Within r2SCAN+U, CrCuO2 [P63/mmc, hexagonal] (at 300 K) is found to have a heat-carrier mean free path (median) of 170 nm, a median heat-carrier speed of 3.8 km s⁻¹ and a median phonon lifetime (heat-carrying modes) of 33 ps. luzonite-type Ga3InN4 (at 600 K) was studied in r2SCAN, where its heat-carrier mean free path (median) equals 79 nm, its median heat-carrier speed equals 3.4 km s⁻¹ and its median phonon lifetime (heat-carrying modes) equals 21 ps.